SrYGa₂ (space group Amm2, No. 38) by DFT-HSE06 -> ⟨vF⟩ 3.765 10⁵ m/s
Fe3Zn (space group Pm-3m) by DFT-r2SCAN -> volume 12.1 Å³/atom
BGe₂P (space group I-42d, No. 122) by DFT-r2SCAN -> average electron effective mass 0.31 m₀
Ba₃S₂Se (space group P-3m1, No. 164) by GLLB-SC -> average electron effective mass 0.46 m₀
ordered Sn₀.₄Ge₀.₆S₀.₄Se₀.₆ (space group R3m, No. 160), -1.5% [0001] uniaxial strain by BEEF-vdW -> theoretical minimum direct band gap 0.401 eV
ordered Rb₀.₈K₀.₂H (space group R-3m, No. 166) by PET-OMAD-S (machine-learned potential) -> elastic modulus C44 10.16 GPa, Poisson's ratio νH in the Hill approximation 0.231, longitudinal wave velocity of the polycrystalline aggregate 3.213 km/s, transverse acoustic velocity vT in polycrystalline form 1.900 km/s, θD from elastic constants 213.3 K
ordered In₀.₅Al₀.₅N (space group P3m1, No. 156), under 2.5 GPa pressure by WC -> theoretical band gap 0.97 eV; vs experiment: In0.5Al0.5N (alloy, wurtzite, P63mc): optical gap = 2.56 eV (film, sputtered on sapphire, degenerate n-type 10^20-10^21 cm-3, Burstein-Moss shifted)
InGa4Sb5 (space group R3m), at 6 GPa by HSE12s -> volume 27.4 Å³/atom
B₂PSb (space group R3m, No. 160), +1.5% (0001) biaxial strain by HSEsol -> theoretical band gap 1.02 eV
GaAlIn₃BAs₆ (space group Cm, No. 8) by PET-OMat-S+D3(BJ) (machine-learned potential) -> longitudinal wave velocity of the polycrystalline aggregate 4.550 km/s, transverse acoustic velocity vT in polycrystalline form 2.491 km/s, θD from elastic constants 287.8 K
V5Pd (space group Cmmm), -2.25% uniaxial strain along [001], other dimensions held by WC -> near-Fermi-level density of states (DOS, window half-width ≈ 0.2 eV) 0.872 states/eV per atom
HfZr4Ag (space group P4/mmm) by DFT-PBEsol -> volume 21.1 Å³/atom